r2SCAN+rVV10 predicts that the band of the twist of SiH2 bonded to Ge and Si (one mode per cell) at the reacting site before the step SiH2* → SiH* + H* (bridging neighbouring atoms of two dimers in one row (Si and Ge)) on otherwise adsorbate-free Si(001)(2×1) (supercell cross-section 2.4 nm²) has a vibrational frequency in the harmonic approximation of 586 1/cm and a harmonic wavenumber ν̃ of the deuterated analogue (D instead of H) of 428 1/cm.